Calculated properties

MnY3K3S8 (R-3m, No. 166) by r2SCAN+rVV10 → m_h* (ab plane) 0.70 m_0, effective mass of holes in the c direction 8.2 m_0
Al3Sr2Ge (Pmm2, No. 25) by r2SCAN → formation energy -0.4 eV per atom
AlTiRh2 (I4/mmm, No. 139) by r2SCAN → electric field gradient V_zz at Rh 1.21 ×10²¹ V/m², asymmetry parameter η of the Rh EFG tensor 0.00, electric field gradient V_zz at Ti -0.13 ×10²¹ V/m², asymmetry parameter η of the Ti EFG tensor 0.00, Ti quadrupolar coupling constant C_Q (absolute value) 0.752 MHz, highest pure quadrupole resonance frequency of titanium 0.161 MHz
Mn3B2 (P4/mbm, No. 127) by r2SCAN → Re(ε) at 633 nm -6.8, imaginary part of the dielectric function at 633 nm 26
Tl5Br2Cl3 (C2/m) by HSE06 → calculated band gap E_g 2.8 eV
NiSiAsP2 (Cm, No. 8) by r2SCAN → arsenic 4p band centre (filled states only, Fermi level at zero) -4.62 eV, number of electrons in occupied 3p states per P atom 3.5, phosphorus 3p band centre (filled states only, Fermi level at zero) -4.67 eV
ScBi3Se6 (P21/m, No. 11) by r2SCAN+rVV10 → compression modulus 40 GPa
murchisite (Cr5S6) by HSE06 → calculated band gap E_g 0.0 eV